DFT results

Cu$_2$InLaO$_4$ (#164) was studied in r2SCAN (remark: without LO-TO splitting), where its ω$_{max}$(Γ) equals 709 cm-1.
SrAl2S4 (I422) (+0.8% biaxial strain in the (110) plane) was studied in PET-OMat-S (machine-learned potential) (remark: without LO-TO splitting), where its ω$_{max}$(Γ) equals 493 cm-1.
Within optB86b-vdW, Heusler HfPd$_2$Sn (remark: without LO-TO splitting) is found to have an ω$_{max}$(Γ) of 145 cm-1.
Within BEEF-vdW, AlPtSr$_2$ (#160) (remark: without LO-TO splitting) is found to have an ω$_{max}$(Γ) of 283 cm-1.
Within r2SCAN, Al$_4$Pb$_4$Sc$_3$Y (#8) (cell parameters taken from YSc$_3$Al$_4$Ge$_4$) (remark: without LO-TO splitting) is found to have an ω$_{max}$(Γ) of 366 cm-1.
Within PET-MAD-S 1.6 (machine-learned potential), AsGaInSb (#156) (under biaxial strain of +0.75% in the (11-20) plane) (remark: without LO-TO splitting) is found to have an ω$_{max}$(Γ) of 258 cm-1.
Within SevenNet-l3i5 (machine-learned potential), Co$_3$CuW$_2$ (#166) (cell parameters taken from Nb$_2$Co$_3$Cu) (remark: without LO-TO splitting) is found to have an ω$_{max}$(Γ) of 335 cm-1.
GeLi$_2$Se$_3$ (#44) ((001) in-plane biaxial strain of +2%, no out-of-plane cell relaxation) was studied in PBEsol (remark: without LO-TO splitting), where its ω$_{max}$(Γ) equals 343 cm-1.
In$_3$Zr (#139) (under biaxial strain of -1.2% in the (001) plane) was studied in PBEsol (remark: without LO-TO splitting), where its ω$_{max}$(Γ) equals 197 cm-1.
Within rev-vdW-DF2, MgAl2Te4 (R-3m) (remark: without LO-TO splitting) is found to have an ω$_{max}$(Γ) of 390 cm-1.
Within PBEsol, Ca$_6$Ge$_2$O (#225) (remark: without LO-TO splitting) is found to have an ω$_{max}$(Γ) of 353 cm-1.
Fr2Ga2As2O (C2/m) was studied in BEEF-vdW (remark: without LO-TO splitting), where its ω$_{max}$(Γ) equals 552 cm-1.
PtSe (#160) was studied in HSE06 (remark: without LO-TO splitting), where its ω$_{max}$(Γ) equals 242 cm-1.
PtSeBr2 (P21/m) (on the lattice of PtTeBr2) was studied in rVV10 (remark: without LO-TO splitting), where its ω$_{max}$(Γ) equals 227 cm-1.
Within r2SCAN, Ti2CrMn2Fe (C2/m) (on the lattice of Zr2CrMn2Fe) (remark: doubtful; without LO-TO splitting) is found to have an ω$_{max}$(Γ) of 341 cm-1.
O$_5$Ta$_2$ (#12) (under biaxial strain of +1% in the (100) plane) was studied in PBEsol (remark: without LO-TO splitting), where its ω$_{max}$(Γ) equals 971 cm-1.
Within PBEsol, AgCuIn$_2$Se$_2$Te$_2$ (#1) (remark: without LO-TO splitting) is found to have an ω$_{max}$(Γ) of 201 cm-1.
Within PET-OMat-S (machine-learned potential), MoPt (#123) (remark: without LO-TO splitting) is found to have an ω$_{max}$(Γ) of 176 cm-1.
Within PBEsol, STi (#187) ([1-100], [0001] shear strain component = +1.5%) (remark: without LO-TO splitting) is found to have an ω$_{max}$(Γ) of 392 cm-1.
Within PBEsol, Mo$_7$Ta (#139) (remark: without LO-TO splitting) is found to have an ω$_{max}$(Γ) of 247 cm-1.
NiSn4 (I4/mmm) (+1.2% biaxial strain in the (001) plane) was studied in r2SCAN (remark: without LO-TO splitting), where its ω$_{max}$(Γ) equals 163 cm-1.
Zn2Cd3SSe4 (Imm2) (+1.5% biaxial strain in the (001) plane, other dimensions held) was studied in Stillinger-Weber (force field) (remark: without LO-TO splitting), where its ω$_{max}$(Γ) equals 358 cm-1.
Within Stillinger-Weber (force field), Cd$_3$Te$_5$Zn$_2$ (#119) (remark: without LO-TO splitting) is found to have an ω$_{max}$(Γ) of 259 cm-1.
Cd$_3$Mg$_2$Se$_3$Te$_2$ (#160) (-3.6% [0001] uniaxial strain) was studied in PBEsol (remark: without LO-TO splitting), where its ω$_{max}$(Γ) equals 313 cm-1.
Within MACE-MPA-0 (machine-learned potential), BaGa$_2$MgZn (#119) (+1% [110] uniaxial strain) (remark: without LO-TO splitting) is found to have an ω$_{max}$(Γ) of 207 cm-1.
Within r2SCAN, CuScTe$_2$ (#113) (remark: without LO-TO splitting) is found to have an ω$_{max}$(Γ) of 236 cm-1.
HfNb$_5$ (#12) (cell parameters taken from TiNb$_5$) was studied in PBEsol (remark: without LO-TO splitting), where its ω$_{max}$(Γ) equals 205 cm-1.
Within r2SCAN, Al$_3$Ir$_2$Rh (#65) (under biaxial strain of -2% in the (001) plane) (remark: without LO-TO splitting) is found to have an ω$_{max}$(Γ) of 367 cm-1.
Zn4SSe3 (Cm) (-1.5% biaxial strain in the (001) plane) was studied in PBEsol (remark: without LO-TO splitting), where its ω$_{max}$(Γ) equals 311 cm-1.
O$_6$P$_2$Pd (#53) was studied in PBEsol (remark: without LO-TO splitting), where its ω$_{max}$(Γ) equals 1174 cm-1.
AgO$_2$Y (#194) was studied in LDA+U (remark: without LO-TO splitting), where its ω$_{max}$(Γ) equals 678 cm-1.
Ge$_3$La$_2$Ni$_4$Zn (#115) (cell parameters taken from La$_2$Rh$_4$ZnGe$_3$) was studied in PBEsol (remark: without LO-TO splitting), where its ω$_{max}$(Γ) equals 199 cm-1.